amorphous 3:1:1 indium-gallium-zinc oxide, O atom (bonded to 1 In and 2 Ga; 3.55 Å from the defect) at an O vacancy (charge +2; the missing O was bonded to 1 In and 2 Ga; nearest metals Ga at 2.1 Å, Ga at 2.2 Å, In at 2.8 Å, In at 3.4 Å and In at 3.5 Å) / DFT-r2SCAN (remark: such values missed their lab check; a learned potential made the glass) / ¹⁷O QCC (C_Q): 5.39 MHz / EFG asymmetry parameter η: 0.42
clean (111) surface of rhodium, band of the rock of CH3 bonded to N (the highest in wavenumber of 3 such; one mode per cell) at the reacting site before the step NMe2* + H* → HNMe2 (earlier: HNMe2 dissociates at a bond to H), 1.0 nm² per periodic cell / r2SCAN+rVV10 (remark: not checked against measurements) / infrared intensity per cell for polarization perpendicular to the surface: 0.7 km/mol
amorphous 2:3:1 indium-gallium-zinc oxide, In atom (with a share of the trapped electrons; neighbours O at 2.14, 2.15 and 2.17 Å; nearest metal Ga at 2.69 Å; 1.69 Å from the defect) at an O vacancy (charge 0; the missing O was bonded to 1 In and 2 Ga; nearest metals Ga at 1.6 Å, In at 1.7 Å, Ga at 2.8 Å, Ga at 3.2 Å and Ga at 3.6 Å) / r2SCAN ΔSCF (remark: not checked against measurements; a learned potential made the glass; includes a lasting rearrangement of the glass) / E_B(In 3d) − ⟨E_B(In 3d, defect-free film)⟩: -0.27 eV
amorphous gallium zinc oxide with an atomic Ga:Zn ratio of 5:1, Zn atom (bonded to 4 O; 3.49 Å from the defect) at an O vacancy holding one H (charge +1; as H on metal; the missing O was bonded to 2 Ga and 1 Zn; nearest metals Ga at 1.7 Å, Zn at 2.0 Å, Ga at 2.5 Å, Ga at 2.8 Å and Ga at 3.2 Å) / DFT-r2SCAN (remark: such values missed their lab check; a learned potential made the glass) / ⁶⁷Zn quadrupolar coupling constant C_Q: 43.7 MHz / EFG asymmetry parameter η: 0.72
Cu in Fm-3m, #225, ordered substitutional alloy with Mo occupying 1/16 of the Cu sites, charge-neutral Cu15Mo supercell (Im-3m) under uniaxial tensile stress along [110] / DFT-r2SCAN (remark: run without spin, though a magnetic state lies lower at the highest stress) / transverse strain perpendicular to the loading direction and to [001] at 8.1% tensile strain: 2.6 % / transverse strain perpendicular to the loading direction and to [001] at 8.8% tensile strain: 3.0 % / transverse strain perpendicular to the loading direction and to [001] at 10% tensile strain: 4.2 %
slab model of the tetragonal ZrO2 (101) surface (P42/nmc, free-standing, 6 cation layers), indexed with a = 3.6 Å, b = 3.6 Å, c = 5.2 Å, no adsorbates, Dy-doped in the second cation layer, 2 Dy on Zr sites and 1 O vacancy per 45 Å² cell / LDA on r2SCAN+rVV10 geometries (remark: the same calculation in r2SCAN+rVV10 missed its lab check; the doped film is only metastable with the dopants in the middle) / E_seg of Dy from mid-film, negative = favorable: -0.405 eV per Dy
wurtzite AlN with Mg on 16.7% of the cation sites and Hf on 16.7% of the cation sites, (0001) film at +3% biaxial strain, one quasi-random Al32Mg8Hf8N48 cell, uniform polarization reversal through the layered hexagonal structure / DFT-r2SCAN (remark: the same calculation in r2SCAN+rVV10 missed its lab check; real films switch at far lower fields) / intrinsic coercive field for forward switching, from the steepest slope of the energy path: 11.9 MV/cm / homogeneous-switching coercive field from the path's steepest slope, backward: 11.2 MV/cm
rutile TiO2 in P42/mnm, Pt on Ti's site, net spin 1 μB at charge +1 and 0 μB at charge 0 / HISS (remark: depends on the cell's size; such values missed their lab check) / free-to-bound emission linewidth at 0 K (electron capture in charge state +1): 0.53 eV
gaseous AlMe(OtBu), name: (tert-butoxo)(methyl)aluminium / G0W0@ωB97X-D3(BJ)//ωB97X-D3(BJ) (remark: not checked against measurements) / binding energy of occupied level 1, counted from the highest, with levels of like energy grouped: 7.4 eV / binding energy of occupied level 2, counted from the highest, with levels of like energy grouped: 10.3 eV / binding energy of occupied level 3, counted from the highest, with levels of like energy grouped: 10.7 eV / binding energy of occupied level 4, counted from the highest, with levels of like energy grouped: 11.0 eV / binding energy of occupied level 5, counted from the highest, with levels of like energy grouped: 11.7 eV / binding energy of occupied level 6, counted from the highest, with levels of like energy grouped: 12.5 eV
fourth intermediate in the aqueous cleavage of the Ti-N bond of Ti(OOH)(OH)2-NHTi(OH)3 (a cluster model of titanium nitride in peroxide) by HO2⁻ (keeping its O-O bond), 3 further explicit waters, etchant at 1 mol/L, a path on which the metal first binds the new group; at this point: with the bond whole and a new group other than water on the metal / B3LYP-D4/C-PCM / Ti–N(leaving group) distance: 2.069 Å
bare GaN(10-10) surface, ordered monolayer of the thiol C10H5F17S (R-SH → RS* + H*, R = 1H,1H,2H,2H-perfluorodecyl, H* on a surface anion), coverage 2.43 molecules nm⁻², 2 per surface cell / rev-vdW-DF2 / number of gauche defects in the chains: 0 per cell / average number of bonds to the surface: 1.5 per molecule / avg. bond length, adsorbate S to substrate Ga: 2.42 Å
hydroxylated HfO2 (monoclinic) (-111), 2.3 terminal + 2.3 bridging OH/nm^2, reaction O-H* + O-Sn(NMe2)3* → (O)2Sn(NMe2)2* + HNMe2 (later ligand exchange; following O-H* + Sn(NMe2)4 → O-Sn(NMe2)3* + HNMe2; the grafted Sn is bonded to two O of the surface), in-plane supercell area 1.31 nm² / ωB97M-V//r2SCAN+rVV10 (remark: r2SCAN+rVV10 missed its lab check on barriers; other bonds change too) / overall energy barrier including desorption (largest rise from any state to a later one): 2.08 eV